Calculated properties

At the r2SCAN+rVV10 level, a C atom (bonded to 3 H and Al; one of 3 alike) of intact adsorbed AlMe3 on α-quartz SiO2(0001) with 9.7 geminal silanols per nm² (coverage 0.70 per nm²) shows a d$_{min}$(C–H) of 1.09 angstrom, a d$_{max}$(C–H) of 1.10 angstrom, an interatomic distance between bonded C and Al atoms of 1.98 angstrom and a height z (z = 0 at the top heavy atom of the adsorbate-free surface) of 1.9 angstrom. At the r2SCAN+rVV10 level, a C atom (in CH3; bonded to 3 H, and to Ru of the surface; one of 2 alike) of reacted InMe3 (split into CH3In (on Ru) and 2 × CH3 (on Ru)) on Ru(0001)-p(2×2)-O (θ = 1/4, hcp sites) (coverage 0.99 per nm²) (remark: other products may be lower) shows a d$_{min}$(C–H) of 1.09 angstrom, a d$_{max}$(C–H) of 1.10 angstrom, a C(adsorbate)-Ru(surface) bond distance of 2.14 angstrom and a height z (z = 0 at the top heavy atom of the adsorbate-free surface) of 1.0 angstrom.